Simulation summary

Ru(0001) (clean surface), reaction ethanedithiol → C2H5S2* + H* (by C-H scission; ethanedithiol = 1,2-ethanedithiol), surface cell area 1.01 nm², p = 10 Pa by transition-state theory on r2SCAN+rVV10 (remark: this method missed its lab check on sticking probabilities; with estimated vibrations) => log10 of the net rate per site in s⁻¹ at 150 °C, for this reaction in the absence of competing ones 4.4, log10 of the net rate per site in s⁻¹ at 250 °C, for this reaction in the absence of competing ones 4.4, log10 of the net rate per site in s⁻¹ at 350 °C, for this reaction in the absence of competing ones 4.3, log10 of the net rate per site in s⁻¹ at 450 °C, for this reaction in the absence of competing ones 4.3
a-Si3N4 with 4.3 F/nm² and 4.3 NH/nm², reaction F* + Hf(NMe2)4 → NMe2* + HfF(NMe2)3 (Hf(NMe2)4 = tetrakis(dimethylamido)hafnium), surface cell area 1.16 nm², p = 10 Pa by transition-state theory on ωB97M-V//r2SCAN+rVV10 (remark: r2SCAN+rVV10 missed its lab check on sticking probabilities; its edge-sharing tetrahedra may be unusually reactive; one patch of a glass that a learned potential made; the slab has a lower form; with estimated vibrations) => log10 of the net rate per site in s⁻¹ at 150 °C, for this reaction in the absence of competing ones 0.5, log10 of the net rate per site in s⁻¹ at 250 °C, for this reaction in the absence of competing ones -0.6, log10 of the net rate per site in s⁻¹ at 350 °C, for this reaction in the absence of competing ones -1.3, log10 of the net rate per site in s⁻¹ at 450 °C, for this reaction in the absence of competing ones -1.8
model Ru native oxide: disordered RuO2 overlayer on Ru(0001), 3.8 OH per nm², reaction O-H* + Ru(EtCp)2 → O-Ru(EtCp)* + EtCpH (Ru(EtCp)2 = bis(ethylcyclopentadienyl)ruthenium) at a full inhibitor layer of (dimethylamino)trimethylsilane (bound by SiMe3(NMe2) + H* → SiC3H9* + C2H7N; 2.5 per nm²), less one molecule per cell,, surface cell area 1.57 nm², p = 10 Pa by transition-state theory on optB88-vdW//r2SCAN+rVV10 (remark: not checked against measurements; an unconfirmed saddle; its electronic state is in doubt; one patch of a glass that a learned potential made; the separated products may be too high; with estimated vibrations) => log10 of the net rate per site in s⁻¹ at 150 °C, for this reaction in the absence of competing ones -16.5, log10 of the net rate per site in s⁻¹ at 250 °C, for this reaction in the absence of competing ones -13.7, log10 of the net rate per site in s⁻¹ at 350 °C, for this reaction in the absence of competing ones -11.7
amorphous TiO2 with 4.1×10¹⁴ OH/cm², reaction O-H* + Ru(tmm)(CO)3 → O-Ru(CO)3(tmm·H)* (Ru(tmm)(CO)3 = tricarbonyl(trimethylenemethane)ruthenium) at a full inhibitor layer of aniline (bound by aniline + OH* → C6H6N* + H2O; 2.7 per nm²), surface cell area 1.46 nm², p = 10 Pa by transition-state theory on rev-vdW-DF2//r2SCAN+rVV10 (remark: not checked against measurements; an unconfirmed saddle; one patch of a glass that a learned potential made; other bonds change too; with estimated vibrations) => log10 of the net rate per site in s⁻¹ at 150 °C, for this reaction in the absence of competing ones -11.1, log10 of the net rate per site in s⁻¹ at 250 °C, for this reaction in the absence of competing ones -9.2, log10 of the net rate per site in s⁻¹ at 350 °C, for this reaction in the absence of competing ones -7.9
hydroxylated monoclinic ZrO2(-111), with 4.5 bridging OH per nm², reaction C4H10O3P* + H2 → BuPO3H2 + H* at a full inhibitor layer of butylphosphonic acid (bound by BuPO3H2 + OH* → PC4H10O3* + H2O; 4.5 per nm²), 1.33 nm² cell, gas at 10 Pa by transition-state theory on optB88-vdW//r2SCAN+rVV10 (remark: r2SCAN+rVV10 missed its lab check on layers' densities and losses; an unconfirmed saddle; other bonds change too; the reference surface relaxed to a lower form; the saddle may be that of another motion; with estimated vibrations) => log10 of the net rate per site in s⁻¹ at 150 °C, for this reaction in the absence of competing ones -31.7, log10 of the net rate per site in s⁻¹ at 250 °C, for this reaction in the absence of competing ones -24.0, log10 of the net rate per site in s⁻¹ at 350 °C, for this reaction in the absence of competing ones -19.5, log10 of the net rate per site in s⁻¹ at 450 °C, for this reaction in the absence of competing ones -16.4
amorphous Al2O3 with 7.2×10¹⁴ OH/cm², reaction PH3 → PH2* + H* (with the H going to the surface's O), surface cell area 1.11 nm², p = 10 Pa by transition-state theory on optB88-vdW//r2SCAN+rVV10 (remark: r2SCAN+rVV10 missed its lab check on sticking probabilities; includes a surface proton's move; one patch of a glass that a learned potential made; other bonds change too; the product can fall back, so it assumes a further step that takes 1 s; the slab has a lower form) => log10 of the net rate per site in s⁻¹ at 150 °C, for this reaction in the absence of competing ones -14.0, log10 of the net rate per site in s⁻¹ at 250 °C, for this reaction in the absence of competing ones -13.4, log10 of the net rate per site in s⁻¹ at 350 °C, for this reaction in the absence of competing ones -13.0, log10 of the net rate per site in s⁻¹ at 450 °C, for this reaction in the absence of competing ones -12.6
amorphous HfO2 with 6.7×10¹⁴ OH/cm², reaction O-H* + Ru(tmm)(CO)3 → O-Ru(CO)3(tmm·H)* (Ru(tmm)(CO)3 = tricarbonyl(trimethylenemethane)ruthenium) at a full inhibitor layer of aniline (bound by aniline + OH* → C6H6N* + H2O; 4.2 per nm²), less one molecule per cell,, surface cell area 1.19 nm², p = 10 Pa by transition-state theory on ωB97M-V//r2SCAN+rVV10 (remark: not checked against measurements; one patch of a glass that a learned potential made; the product can fall back, so it assumes a further step that takes 1 s; with estimated vibrations) => log10 of the net rate per site in s⁻¹ at 150 °C, for this reaction in the absence of competing ones -31.2, log10 of the net rate per site in s⁻¹ at 250 °C, for this reaction in the absence of competing ones -25.6, log10 of the net rate per site in s⁻¹ at 350 °C, for this reaction in the absence of competing ones -22.4
amorphous SiO2 with 4.1×10¹⁴ OH/cm², reaction [CH3O3S]* + Ru(tmm)(CO)3 → [CH3O3S]Ru(tmm)(CO)2* + CO (Ru(tmm)(CO)3 = tricarbonyl(trimethylenemethane)ruthenium) at a full inhibitor layer of methanesulfonic acid (bound by MeSO3H + OH* → CH3SO3* + H2O; 3.4 per nm²), less one molecule per cell,, surface cell area 1.45 nm², p = 10 Pa by transition-state theory on rev-vdW-DF2//r2SCAN+rVV10 (remark: not checked against measurements; an unconfirmed saddle; one patch of a glass that a learned potential made; the slab has a lower form; with estimated vibrations) => log10 of the net rate per site in s⁻¹ at 150 °C, for this reaction in the absence of competing ones -17.5, log10 of the net rate per site in s⁻¹ at 250 °C, for this reaction in the absence of competing ones -14.5, log10 of the net rate per site in s⁻¹ at 350 °C, for this reaction in the absence of competing ones -12.4
OH-covered Cu2O(100) (5.6 bridging OH per nm²), a model for native Cu oxide, reaction O-H* + Ru(EtCp)(NC4H4) → O-Ru(NC4H4)* + EtCpH (Ru(EtCp)(NC4H4) = (ethylcyclopentadienyl)(pyrrolyl)ruthenium), surface cell area 1.43 nm², p = 10 Pa by transition-state theory on optB88-vdW//r2SCAN+rVV10 (remark: r2SCAN+rVV10 missed its lab check on sticking probabilities; a lower path may exist; with estimated vibrations) => log10 of the net rate per site in s⁻¹ at 150 °C, for this reaction in the absence of competing ones -10.9, log10 of the net rate per site in s⁻¹ at 250 °C, for this reaction in the absence of competing ones -9.0, log10 of the net rate per site in s⁻¹ at 350 °C, for this reaction in the absence of competing ones -7.8, log10 of the net rate per site in s⁻¹ at 450 °C, for this reaction in the absence of competing ones -6.8
TiN (100), bare, reaction MoCl5 → MoCl4* + Cl* at a full inhibitor layer of ethanol (bound by EtOH → C2H5O* + ½ H2; 6.7 per nm²), less one molecule per cell,, surface cell area 1.78 nm², p = 10 Pa by transition-state theory on rev-vdW-DF2//r2SCAN+rVV10 (remark: not checked against measurements; a product has no bond to the surface, and might desorb; from a constrained structure, not a true saddle; its electronic state is in doubt; the product can fall back, so it assumes a further step that takes 1 s; with estimated vibrations) => log10 of the net rate per site in s⁻¹ at 250 °C, for this reaction in the absence of competing ones -3.2, log10 of the net rate per site in s⁻¹ at 400 °C, for this reaction in the absence of competing ones -3.2, log10 of the net rate per site in s⁻¹ at 550 °C, for this reaction in the absence of competing ones -5.2
Cu(111) (clean surface), reaction Ru(EtCp)2 → Ru(EtCp)* + EtCp* (Ru(EtCp)2 = bis(ethylcyclopentadienyl)ruthenium) at a full inhibitor layer of hexanethiol (bound by HexSH → C6H13S* + ½ H2; 6.1 per nm²), less one molecule per cell,, surface cell area 1.48 nm², p = 10 Pa by transition-state theory on optB88-vdW//r2SCAN+rVV10 (remark: not checked against measurements; from a constrained structure, not a true saddle; the final products' energy is unknown; the inhibitors move aside, over an unknown barrier; with estimated vibrations) => log10 of the net rate per site in s⁻¹ at 150 °C, for this reaction in the absence of competing ones -65.7, log10 of the net rate per site in s⁻¹ at 250 °C, for this reaction in the absence of competing ones -53.3, log10 of the net rate per site in s⁻¹ at 350 °C, for this reaction in the absence of competing ones -44.8
W(110) (clean surface), reaction [C5H4N]* + Mo(NtBu)2(NMe2)2 → NMe2* + [C5H4N]Mo(NtBu)2(NMe2)* (Mo(NtBu)2(NMe2)2 = bis(tert-butylimido)bis(dimethylamido)molybdenum) at a full inhibitor layer of pyridine (bound by pyridine → C5H4N* + ½ H2; 4.7 per nm²), surface cell area 1.48 nm², p = 10 Pa by transition-state theory on optB88-vdW//r2SCAN+rVV10 (remark: not checked against measurements; from a constrained structure, not a true saddle; the final products' energy is unknown; with estimated vibrations) => log10 of the net rate per site in s⁻¹ at 150 °C, for this reaction in the absence of competing ones -66.0, log10 of the net rate per site in s⁻¹ at 250 °C, for this reaction in the absence of competing ones -54.7, log10 of the net rate per site in s⁻¹ at 350 °C, for this reaction in the absence of competing ones -46.9
bare Mo(110), reaction HexSH → C6H13S* + H* (by S-H scission; HexSH = hexanethiol), 1.12 nm² cell, gas at 10 Pa by transition-state theory on optB88-vdW//r2SCAN+rVV10 (remark: r2SCAN+rVV10 missed its lab check on sticking probabilities; an upper limit; no saddle was found) => log10 of the net rate per site in s⁻¹ at 150 °C, for this reaction in the absence of competing ones 4.4, log10 of the net rate per site in s⁻¹ at 250 °C, for this reaction in the absence of competing ones 4.3, log10 of the net rate per site in s⁻¹ at 350 °C, for this reaction in the absence of competing ones 4.3, log10 of the net rate per site in s⁻¹ at 450 °C, for this reaction in the absence of competing ones 4.3
(110)-oriented silicon terminated with one hydrogen per topmost surface atom, reaction Si-H* + SiH3Cl → Si-SiH3* + HCl, surface cell area 1.25 nm², p = 10 Pa by transition-state theory on r2SCAN+rVV10 (remark: this method missed its lab check on sticking probabilities; with estimated vibrations) => log10 of the net rate per site in s⁻¹ at 150 °C, for this reaction in the absence of competing ones -24.0, log10 of the net rate per site in s⁻¹ at 250 °C, for this reaction in the absence of competing ones -19.3, log10 of the net rate per site in s⁻¹ at 350 °C, for this reaction in the absence of competing ones -16.0, log10 of the net rate per site in s⁻¹ at 450 °C, for this reaction in the absence of competing ones -13.6
hydrogen-terminated 4H-SiC(0001) surface with one H bonded to each topmost Si, reaction Si-H* + BuSH → Si-SBu* + H2 (BuSH = butanethiol), surface cell area 0.98 nm², p = 10 Pa by transition-state theory on optB88-vdW//r2SCAN+rVV10 (remark: r2SCAN+rVV10 missed its lab check on sticking probabilities; on the hexagonally stacked one of this polytype's two terraces) => log10 of the net rate per site in s⁻¹ at 150 °C, for this reaction in the absence of competing ones -21.4, log10 of the net rate per site in s⁻¹ at 250 °C, for this reaction in the absence of competing ones -17.4, log10 of the net rate per site in s⁻¹ at 350 °C, for this reaction in the absence of competing ones -14.7, log10 of the net rate per site in s⁻¹ at 450 °C, for this reaction in the absence of competing ones -12.7
bare C54-TiSi2(001) slab, reaction [C6H6N]* + MoCl5 → Cl* + [C6H6N]MoCl4 at a full inhibitor layer of aniline (bound by aniline → C6H6N* + H*; 4.5 per nm²), surface cell area 1.57 nm², p = 10 Pa by transition-state theory on rev-vdW-DF2//r2SCAN+rVV10 (remark: not checked against measurements; from a constrained structure, not a true saddle; the adsorbed precursor is ionized, so this holds only at about one per cell; the slab has a lower form; with estimated vibrations) => log10 of the net rate per site in s⁻¹ at 250 °C, for this reaction in the absence of competing ones -13.9, log10 of the net rate per site in s⁻¹ at 400 °C, for this reaction in the absence of competing ones -10.9, log10 of the net rate per site in s⁻¹ at 550 °C, for this reaction in the absence of competing ones -9.0
amorphous WO3 with 4.1 OH/nm² (model of the native oxide on W), reaction Hf(NEtMe)4 → Hf(NEtMe)3* + NEtMe* (Hf(NEtMe)4 = tetrakis(ethylmethylamido)hafnium), surface cell area 1.46 nm², p = 10 Pa by transition-state theory on HSE06-D3(BJ)//r2SCAN+rVV10 (remark: r2SCAN+rVV10 missed its lab check on sticking probabilities; crowded by its periodic images; from a constrained structure, not a true saddle; one patch of a glass that a learned potential made; the product can fall back, so it assumes a further step that takes 1 s; with estimated vibrations) => log10 of the net rate per site in s⁻¹ at 150 °C, for this reaction in the absence of competing ones 4.0, log10 of the net rate per site in s⁻¹ at 250 °C, for this reaction in the absence of competing ones 1.8, log10 of the net rate per site in s⁻¹ at 350 °C, for this reaction in the absence of competing ones -1.4, log10 of the net rate per site in s⁻¹ at 450 °C, for this reaction in the absence of competing ones -3.7
amorphous MoO3 with an OH density of 4.1 nm⁻², as a model of native Mo oxide, reaction O-H* + Mo(NMe2)4 → O-Mo(NMe2)3* + HNMe2 (Mo(NMe2)4 = tetrakis(dimethylamido)molybdenum), surface cell area 1.46 nm², p = 10 Pa by transition-state theory on HSE06-D3(BJ)//r2SCAN+rVV10 (remark: r2SCAN+rVV10 missed its lab check on sticking probabilities; a higher saddle may lie on the way; a structure isn't fully relaxed; an unconfirmed saddle; its electronic state is in doubt; one patch of a glass that a learned potential made) => log10 of the net rate per site in s⁻¹ at 150 °C, for this reaction in the absence of competing ones -0.2, log10 of the net rate per site in s⁻¹ at 250 °C, for this reaction in the absence of competing ones 2.1, log10 of the net rate per site in s⁻¹ at 350 °C, for this reaction in the absence of competing ones 3.5, log10 of the net rate per site in s⁻¹ at 450 °C, for this reaction in the absence of competing ones 4.0
amorphous Ta2O5 with 4.7×10¹⁴ OH/cm², reaction HfCp2Cl2 → Hf(C5H5)2Cl* + Cl* (HfCp2Cl2 = dichlorobis(cyclopentadienyl)hafnium), surface cell area 1.27 nm², p = 10 Pa by transition-state theory on ωB97M-V//r2SCAN+rVV10 (remark: r2SCAN+rVV10 missed its lab check on sticking probabilities; one patch of a glass that a learned potential made; the product can fall back, so it assumes a further step that takes 1 s; the slab has a lower form) => log10 of the net rate per site in s⁻¹ at 150 °C, for this reaction in the absence of competing ones -2.0, log10 of the net rate per site in s⁻¹ at 250 °C, for this reaction in the absence of competing ones -1.9, log10 of the net rate per site in s⁻¹ at 350 °C, for this reaction in the absence of competing ones -3.7, log10 of the net rate per site in s⁻¹ at 450 °C, for this reaction in the absence of competing ones -5.2